{"formula": "Ba3IrO6(0 1 0) surface", "sg": "C2/m", "case": "9.0 Å film", "xc": "HISS", "remark": "not the ground state; doubtful: the cells may differ in a second way, such as a distortion that only some of them made, so their differences needn't come from the stated change", "electron affinity χ [eV]": 3.84}
{"formula": "La5P4As(1 0 0) surface", "sg": "Immm", "case": "8.5 Å film", "xc": "DFT-PBEsol", "electron affinity χ [eV]": 3.21}